First-principles data

amorphous In-Ga-Zn-O (In:Ga:Zn = 3:1:2), O atom (bonded to 2 In and 2 Ga; 3.81 Å from the defect) at an O vacancy holding one H (charge +1; as H on metal; the missing O was bonded to 4 In; nearest metals In at 2.1 Å, In at 2.3 Å, In at 2.3 Å, In at 2.5 Å and Ga at 3.5 Å) / HSE06 on r2SCAN geometries (remark: such values missed their lab check; a learned potential made the glass) / NQCC C_Q for ¹⁷O: 3.88 MHz
amorphous In-Ga-Zn-O (In:Ga:Zn = 5:1:3), O atom (bonded to 4 In; 3.65 Å from the defect) at an O vacancy (charge +2; the missing O was bonded to 4 In; nearest metals In at 2.2 Å, In at 2.4 Å, In at 2.4 Å, In at 2.4 Å and Zn at 3.6 Å) / HSE06 on r2SCAN geometries (remark: such values missed their lab check; a learned potential made the glass) / NQCC C_Q for ¹⁷O: -2.18 MHz
amorphous In-Ga-Zn-O (In:Ga:Zn = 2:1:3), O atom (bonded to 2 In and 1 Zn; 3.30 Å from the defect) at interstitial H (charge +1; as a hydroxyl; nearest metals In at 2.3 Å, Zn at 2.5 Å, In at 2.6 Å, Zn at 3.0 Å and In at 3.1 Å) / r2SCAN (remark: such values missed their lab check; a learned potential made the glass) / NQCC C_Q for ¹⁷O: 3.66 MHz / ηQ: 0.71
InGaZnO4 (amorphous, low density, 5.24 g/cm³), O atom (bonded to 2 Ga and 1 Zn; 3.39 Å from the defect) at interstitial H (charge -1; as a hydroxyl; nearest metals Ga at 2.6 Å, In at 2.7 Å, In at 2.7 Å, In at 2.9 Å and Zn at 3.0 Å) / LAK on r2SCAN geometries (remark: such values missed their lab check; a learned potential made the glass; metals trap two of the electrons, and in HSE06 such forms are almost never as stable as charge +1; includes a lasting rearrangement of the glass) / NQCC C_Q for ¹⁷O: 4.88 MHz
amorphous In-Ga-Zn oxide (In:Ga:Zn = 4:1:1), O atom (bonded to 3 In; 3.01 Å from the defect) at an O vacancy holding one H (charge -1; as H on metal; the missing O was bonded to 3 In and 1 Zn; nearest metals Zn at 1.6 Å, In at 2.1 Å, In at 2.2 Å, In at 3.6 Å and In at 3.7 Å) / HSE06 on r2SCAN geometries (remark: such values missed their lab check; a learned potential made the glass; it may ionize in a larger cell; metals trap two of the electrons, and in HSE06 such forms are almost never as stable as charge +1; includes a lasting rearrangement of the glass; the sign means little, as η is near 1) / NQCC C_Q for ¹⁷O: 2.35 MHz
amorphous In-Ga-Zn-O (In:Ga:Zn = 2:1:1), O atom (bonded to 1 In, 1 Ga and 2 Zn at 1.88 to 2.15 Å), melt-quench model no. 7, without defects / r2SCAN (remark: such values missed their lab check; a learned potential made the glass) / NQCC C_Q for ¹⁷O: -2.63 MHz / ηQ: 0.85
amorphous In-Ga-Zn-O (In:Ga:Zn = 1:2:1), O atom (bonded to 1 In, 1 Ga and 2 Zn at 1.95 to 2.15 Å), melt-quench model no. 3, without defects / LAK on r2SCAN geometries (remark: such values missed their lab check; a learned potential made the glass) / NQCC C_Q for ¹⁷O: 2.10 MHz
am-In2O3, O atom (bonded to 4 In; 3.55 Å from the defect) at an O vacancy holding one H (charge +1; as H on metal; the missing O was bonded to 3 In; nearest metals In at 2.0 Å, In at 2.2 Å, In at 2.5 Å, In at 3.2 Å and In at 3.7 Å) / LAK on r2SCAN geometries (remark: such values missed their lab check; a learned potential made the glass) / NQCC C_Q for ¹⁷O: 2.28 MHz